Q: What does PET-MAD-S 1.6 (machine-learned potential) give for Zn2AuPtLa (P4/nmm) (remark: doubtful: it relaxed to a cell whose proportions differ from the given one's by over 8%)?
A: The E_form is -0.76 eV per atom.

Task: estimate the r2SCAN+rVV10 result for IrPtNi3Al5 (P4mm) (remark: doubtful: it includes the strain energy of another functional's geometry).
Answer: E_form -0.82 eV per atom

Task: estimate the DFT-HSE06 result for CuP2CrSe6 (C2) (remark: doubtful: it includes the strain energy of another functional's geometry).
Answer: E_form -0.37 eV per atom

Task: estimate the DFT-r2SCAN result for AlGa4N2Sb3 (R3m).
Answer: E_form 0.06 eV per atom

Q: What does SOGGA11 give for SnAgCu (R-3m)?
A: The E_form is -0.02 eV per atom.

Task: estimate the MACE-MPA-0 (machine-learned potential) result for WIr2Co (Ama2).
Answer: E_form -0.25 eV per atom

Q: What does MACE-MPA-0 (machine-learned potential) give for NiCu7 (I4/mmm)?
A: The E_form is 0.00 eV per atom.

Q: What does RPA@r2SCAN give for CdRhIrTi (F-43m)?
A: The E_form is -0.53 eV per atom.

When InSe (phase not stated) is measured, the formation enthalpy is -28 kcal/mol, or -0.607 eV/atom (298 K).
Task: estimate the DFT-HSE06 result for indium monoselenide (InSe) (I4/mmm) (remark: doubtful: it includes the strain energy of another functional's geometry).
Answer: E_form -0.53 eV per atom

Task: estimate the r2SCAN+rVV10 result for Sn4CuAuPd4 (Pm).
Answer: E_form -0.35 eV per atom

Task: estimate the vdW-DF2 result for WCu6Ti5 (Cmmm) (remark: doubtful: it includes the strain energy of another functional's geometry).
Answer: E_form 0.07 eV per atom

Task: estimate the SevenNet-0 (machine-learned potential) result for CrCu2Se4 (Ama2) (remark: doubtful: it includes the strain energy of another functional's geometry).
Answer: E_form -0.16 eV per atom